Calculated properties

| Crystal | Space group | Theory | Result |
|---|---|---|---|
| Sr12Bi4PN3 | Im-3m | r2SCAN+rVV10 shifted to the HSE06 gap | direct absorption coefficient at 589 nm 19 per μm; theoretical maximum power conversion efficiency of a 0.5 μm thick solar cell from direct absorption 24.6 % |
| BaSb$_{2}$ | P2$_{1}$/m, monoclinic | r2SCAN+rVV10 | V$_{zz}$(Ba) 3.40 ×10²¹ V/m²; η$_{Q}$(Ba) 0.32; size of the Ba NMR quadrupolar coupling C$_{Q}$ 19.4 MHz; highest-frequency Ba NQR line 9.87 MHz |
| CrPd$_{2}$Au$_{6}$ | C2/m, monoclinic | DFT-r2SCAN | Cr 3d contribution to N(E$_{F}$) in states per eV per Cr atom 0.79; Pd 4d contribution to N(E$_{F}$) in states per eV per Pd atom 0.33; Au 5d contribution to N(E$_{F}$) in states per eV per Au atom 0.079 |
| Sr$_{2}$CrPt$_{4}$Ga$_{3}$ | P-4m2, tetragonal | DFT-r2SCAN | modulus of the Cr atomic spin moment with SO coupling 3.40 μB |
| Mg$_{2}$NiPdAs$_{2}$ | Ibam, orthorhombic | DFT-r2SCAN | DOS at the Fermi level 0.38 per eV per atom |
| Zr$_{2}$Ti$_{2}$GaC$_{3}$ | P6$_{3}$/mmc, hexagonal | DFT-r2SCAN | wavelength of the dip in R(λ) 400 nm; dip reflectivity R$_{dip}$ 40 % |
| MgMn$_{2}$AlGe$_{2}$ | P4mm, tetragonal | DFT-r2SCAN | Mn 3d contribution to N(E$_{F}$) in states per eV per Mn atom 0.61; Al 3p contribution to N(E$_{F}$) in states per eV per Al atom 0.18; Ge 4s contribution to N(E$_{F}$) in states per eV per Ge atom 0.020; Ge 4p contribution to N(E$_{F}$) in states per eV per Ge atom 0.13 |
| Cs$_{2}$K$_{3}$NaCl$_{6}$ | C2/m, monoclinic | DFT-HSE06 | calculated band gap E$_{g}$ 6.2 eV |